Simulation summary

Crystal & Symmetry & Case & observed & Functional & Calculated smallest direct gap [eV] \\
\hline
wurtzite gallium mononitride & P6$_3$mc & +0.5% uniaxial strain along [11-20] & unstrained GaN (2H, P63mc): band gap = 3.44 eV (direct) & HSE06@PBE & 3.177 \\
AlBNAs & P$\bar{6}$m2 & - & - & r²SCAN & 0.845 \\